DD-PBE0 on HSE06 geometries predicts that the point defect N_O in rutile SnO2 (charge +2, spin 1/2, about C1 symmetry, nucleus: Sn with 6 O at 2.01 to 2.20 Å, 2.93 Å from the atom with the most spin) (remark: this charge is never the stable one; the isotropic part lacks core polarization) has an isotropic ¹¹⁹Sn hyperfine coupling a of -194 MHz and an axial ¹¹⁹Sn hyperfine coupling b (A∥ = a + 2b) of -17.7 MHz.
HSE06 hybrid DFT gives the Si_i–Sn_Si center in diamond cubic Si [No. 227] (charge +1, spin 1/2, about Cs symmetry, nucleus: Sn with 5 Si at 2.52 to 2.68 Å, part of the defect, 2.68 Å from the atom with the most spin) (remark: this charge is never the stable one; rough, as it's sensitive to the k-mesh; the isotropic part lacks core polarization) an isotropic ¹¹⁹Sn hyperfine coupling a of -14.0 MHz and an axial ¹¹⁹Sn hyperfine coupling b (A∥ = a + 2b) of -3.92 MHz.